DFT results

monoclinic InGa7AsP7 (space group Pm, #6), far pair | PBEsol (remark: doubtful: the cells may differ in a second way, such as a distortion that only some of them made, so their differences needn't come from the stated change) | pair binding energy (negative = bound) 0.087 eV
trigonal BaInTeO6 (space group P312, #149), neutral missing O atom (v_O), 27-atom cell, from the pure elements | HSE06 (remark: doubtful: it includes the strain energy of another functional's geometry) | ΔE_f -2.62 eV
LaIrO4 (space group P21/c), (001) surface, 3.7 Å film | r2SCAN | E_vac − E_VBM 4.81 eV
orthorhombic K2AuBi (space group Cmcm, #63), Si incorporated on the Bi sublattice (Si_Bi), 1 in 8 | r²SCAN+D3(BJ)-ATM | substitutional energy 1.37 eV
cubic Rh2CoAl (space group Fm-3m, #225), (110) surface plane, 4.2 Å film | r2SCAN | surface formation energy 2.05 J/m2
Li8Pb3 (space group C2/m), (110) surface, 12.1 Å film | HSE06 | WF 3.38 eV
orthorhombic SrMgGe (space group Pnma, #62), (100) surface plane, 15.5 Å film | HSE06 | WF 4.35 eV
monoclinic K2PbSeTe (space group P2_1/m, #11) | PBEsol | average volume per atom 40.0 Å³/atom